First-principles data

Formula & Case & Functional & Remark & Interlayer relaxation between cation layers 1 and 2 relative to the bulk (numbered from the surface, averaged over both faces) [%] & Interlayer relaxation between cation layers 2 and 3 relative to the bulk (numbered from the surface, averaged over both faces) [%] \\
\hline
unsupported ($\bar{1}$11) nanosheet comprising 5 cationic layers of m-HfO$_2$ (P21/c) & with 1 HF taken up on each face per 44 Å² cell & r2SCAN+rVV10 & not checked against measurements & -0.6 & 0.0 \\
substrate-free ZrO$_2$ film 4 cation layers thick, cut parallel to the (001) plane of the tetragonal P42/nmc crystal & indexed on a 3.6 × 3.6 × 5.2 Å cell, with 2 H2O taken up on each face per 26 Å² cell & r2SCAN+rVV10 & not checked against measurements; it may have no barrier to the lower form; only metastable & 0.3 & 0.1 \\